Calculated properties

a CaTiO₃-based perovskite alloy with 4 Sr on the Ca sublattice and 4 Hf on the Ti sublattice per 8 formula units (one quasi-random cell, stress-free, space group P1, pseudocubic axes a ≤ b ≤ c) was studied in PBEsol on r2SCAN+rVV10 geometries (remark: not checked against measurements), where its average oxygen Born charge along a equals -2.87 e, its mean O BEC along b equals -2.82 e and its average Born effective charge of O along the c axis equals -2.74 e.